HSE06 on r²SCAN+rVV10 geometries gives polar orthorhombic (Pca21) HfO2 with Y on 6.25% of the cation sites and compensating vacancies on 1.56% of the O sites ((111) film at -3% biaxial strain, one quasi-random Hf30Y2O63 cell, uniform polarization reversal with the polar and spacer layers swapping roles) a calculated electronic band gap (at the transition state) of 5.20 eV.